First-principles data

Crystal; Space group; Case; Theory; Remark; Result
tetragonal Lu₂NbVCo₈; P4̄m2, #115; 1/1 superlattice; WC; -; "DOS near EF (about ±0.4 eV) 1.407 states/eV per atom; degree of spin polarisation around EF -21.98 %; largest local spin magnetic moment μ_spin 0.893 μB"
cubic PtCo₃; Pm3̄m, #221; -; r2SCAN-L; -; "DOS near EF (about ±0.4 eV) 1.040 states/eV per atom; degree of spin polarisation around EF -67.31 %; largest local spin magnetic moment μ_spin 1.792 μB"
BaSrCoGe; Pm; 2 + 2 superlattice; vdW-DF2; -; DOS near EF (about ±0.4 eV) 1.103 states/eV per atom
ZrTaNbN; P4mm; 1 + 1 superlattice; BEEF-vdW; -; DOS near EF (about ±0.4 eV) 0.745 states/eV per atom
orthorhombic AgCu; Cmmm, #65; -; LDA; -; DOS near EF (about ±0.4 eV) 0.285 states/eV per atom
Ti2MgZnGa2; P-6m2; 1 + 1 superlattice; SOGGA; -; DOS near EF (about ±0.4 eV) 0.556 states/eV per atom
MgY3C; Pm-3m; -; r2SCAN; -; DOS near EF (about ±0.4 eV) 0.911 states/eV per atom
trigonal VMoWSi₃C₆; P3m1, #156; 2/2 superlattice; HSE06; -; DOS near EF (about ±0.4 eV) 0.284 states/eV per atom
VWO4; P21/m; 4 + 4 superlattice; PBEsol; doubtful: the cells may differ in a second way, such as a distortion that only some of them made, so their differences needn't come from the stated change; DOS near EF (about ±0.4 eV) 0.401 states/eV per atom
monoclinic MoWIrPt₅; Cm, #8; 2/2 superlattice; r2SCAN; -; DOS near EF (about ±0.4 eV) 0.736 states/eV per atom
trigonal TiNbNi₂Cu₂; P3̄m1, #164; -; BEEF-vdW; -; DOS near EF (about ±0.4 eV) 0.934 states/eV per atom
monoclinic HfZrSiGeSe₈; P2, #3; 2/2 superlattice; PBEsol; -; DOS near EF (about ±0.4 eV) 0.240 states/eV per atom
MnRhCoAl; F-43m; -; r2SCAN; -; "DOS near EF (about ±0.4 eV) 0.656 states/eV per atom; degree of spin polarisation around EF 13.29 %; VRH shear modulus G 103.2 GPa; VRH-averaged elastic modulus E 258.0 GPa; c11 265.9 GPa; c12 124.6 GPa"
monoclinic TaWRh₄Ni₂; Cm, #8; 2/2 superlattice; r2SCAN; -; DOS near EF (about ±0.4 eV) 0.627 states/eV per atom
ZrSn; Cmcm; -; r2SCAN; -; DOS near EF (about ±0.4 eV) 0.452 states/eV per atom
rhombohedral NbVSe₄; R3m, #160; 1/1 superlattice; v2-sregTM; -; "DOS near EF (about ±0.4 eV) 0.502 states/eV per atom; degree of spin polarisation around EF -15.97 %; largest local spin magnetic moment μ_spin 0.919 μB"
orthorhombic HgSnSe; Cmme, #67; -; HSE06; -; DOS near EF (about ±0.4 eV) 0.121 states/eV per atom
A15 W3Si; Pm-3n; -; PBEsol+SOC; -; DOS near EF (about ±0.4 eV) 0.447 states/eV per atom
rhombohedral Ti₃Ag₃Pt₂; R3̄m, #166; 1/1 superlattice; MS2; -; DOS near EF (about ±0.4 eV) 1.024 states/eV per atom
tetragonal Y₄CdPdAg₂; P4/mmm, #123; 1/1 superlattice; optB88-vdW; -; DOS near EF (about ±0.4 eV) 0.761 states/eV per atom
orthorhombic TaTiMn₄B₂; Amm2, #38; 1/1 superlattice; PBEsol; -; "DOS near EF (about ±0.4 eV) 0.848 states/eV per atom; degree of spin polarisation around EF -0.24 %; largest local spin magnetic moment μ_spin 0.270 μB"
NbTiWCo; P4mm; -; PBEsol; -; DOS near EF (about ±0.4 eV) 0.905 states/eV per atom
hexagonal ScNbCN; P6̄m2, #187; 2/2 superlattice; r2SCAN; -; DOS near EF (about ±0.4 eV) 0.323 states/eV per atom
A15 Nb3Al; Pm-3n; -; HSE06; -; DOS near EF (about ±0.4 eV) 0.955 states/eV per atom